DFT results

## 15R-SiC in R3m, electrons
HSE06 + SOC results
Seebeck coefficient α for a doping density of 1e+20/cm³ at 600 K: -176 μV/K

## Pb₂ZrTiO₆(110) [perovskite (100)] covered by Ni₃S₂(101̄1)
r²SCAN+rVV10 with HSE06 band edges results
remark: this method failed a lab check: a barrier's change between two metals on one substrate
n-type barrier height: 1.05 eV

## La₂ScVO₆ in P2₁/c
r²SCAN + SOC results
V orbital moment for magnetization along [1 0 −0.30]: -0.035 Bohr magnetons

## Ca₂Rh₃IrSi₄ in P4̄m2
r²SCAN results
electric field gradient V_zz at Ir: 18.1 ×10²¹ V/m²
electric field gradient asymmetry η at the iridium nucleus: 0.00